hybrid DFT (HSE06) gives the (001) surface of TlH2PO4 in P21/c (ending in O over H, O and Tl, from the bulk band edges) an EA of 2.48 eV.
DFT (r2SCAN) predicts that CaFe2O4-type BaGd₂O₄(001) surface (O-terminated, with O and Ba beneath, from the bulk band edges) has an EA of 1.26 eV.
DFT (r2SCAN) gives the (114) surface of CuAl3As2Se2 in P-4m2 (ending in CuAl3As2Se2 over CuAl3As2Se2, from the bulk band edges) an EA of 3.64 eV.
hybrid DFT (HSE06) predicts that Cs₃SbS₄·H₂O(100) surface in P2₁/c (S-terminated, with Cs beneath, from the bulk band edges) has an EA of 2.33 eV.
hybrid DFT (HSE06) predicts that cristobalite-type BPO₄(100) surface (terminated by a half layer of O, with O beneath, from the bulk band edges) has an EA of 2.19 eV.
hybrid DFT (HSE06) gives the (100) surface of YSnF7 in P21 (ending in F over F and F, from the bulk band edges) an EA of 4.48 eV.
r2SCAN+U gives Bi₂InCrO₆(101̄) surface in P2₁/c (O-terminated, with O beneath, from the bulk band edges) an EA of 3.07 eV.
DFT (r2SCAN) predicts that the (100) surface of CaP4 in P21/c (ending in half a plane of Ca over P, from the bulk band edges) has an EA of 2.70 eV.
DFT (r2SCAN) predicts that Ca₂YSbO₆(011̄2) surface in R3̄ (CaO-terminated, with CaO beneath, from the bulk band edges) has an EA of 0.29 eV.
DFT (r2SCAN) predicts that Pb₂MgWO₆(210) surface in Fm3̄m (terminated by a half layer of Pb₂O₂, with MgWO₄ beneath, from the bulk band edges) has an EA of 3.31 eV.
r2SCAN+rVV10 predicts that orthorhombic Sb₂S₃(201) surface (S-terminated, with 2 Sb beneath, from the bulk band edges) has an EA of 4.11 eV.
hybrid DFT (HSE06) predicts that the (001) surface of Sr2Cu(AsO4)2 in C2/m (ending in O over O and Sr, from the bulk band edges) has an EA of 3.36 eV.
DFT (r2SCAN) gives IrSbS(001) surface in Pca2₁ (Sb-terminated, with Ir beneath, from the bulk band edges) an EA of 4.37 eV.
r2SCAN+rVV10 gives Bi₃AsTe₃(101) surface in P2₁/m (Bi-terminated, with AsTe₃ beneath, from the bulk band edges) an EA of 4.47 eV.
hybrid DFT (HSE06) gives Ca₅Ga₆O₁₄(010) surface in Cmc2₁ (terminated by 2 O (out of CaO₂), with O, a half layer of Ga, Ca (out of CaO₂) and 2 O beneath, from the bulk band edges) an EA of 2.40 eV.
DFT (r2SCAN) gives MgWO₄(111̄) surface in P2/c (O-terminated, with O and MgWO₂ beneath, from the bulk band edges) an EA of 4.76 eV.
hybrid DFT (HSE06) gives BaPd₂S₄(001) surface in P2₁/m (terminated by a half layer of Ba₂S₂, with S beneath, from the bulk band edges) an EA of 2.07 eV.
DFT (r2SCAN) gives the (100) surface of CrPuO3 in Pnma (ending in 2 O over Pu, from the bulk band edges) an EA of 3.05 eV.
hybrid DFT (HSE06) gives o-MgB₁₂C₂(010) surface (terminated by a half layer of Mg, with BC beneath, from the bulk band edges) an EA of 2.68 eV.
DFT (r2SCAN) gives the (10-1) surface of Sr6Si2O in P21/c (ending in Sr over Sr and Sr, from the bulk band edges) an EA of 1.68 eV.
hybrid DFT (HSE06) predicts that Nd₃Au₃Bi₄(110) surface in I4̄3d (NdAu-terminated, with Bi beneath, from the bulk band edges) (remark: 4f levels left out) has an EA of 3.50 eV.
hybrid DFT (HSE06) gives CaNb₂O₃(PO₄)₂(100) surface in C2/c (terminated by a half layer of CaO, with O beneath, from the bulk band edges) an EA of 3.20 eV.
DFT (r2SCAN) predicts that the (100) surface of Be4Te3Se in P-4m2 (ending in Be2TeSe over Be2Te2, from the bulk band edges) has an EA of 3.11 eV.
r2SCAN+rVV10 predicts that KC₆O₃NH₂Cl₂(011̄) surface in P1̄ (terminated by a half layer of Cl, with H beneath, from the bulk band edges) has an EA of 3.68 eV.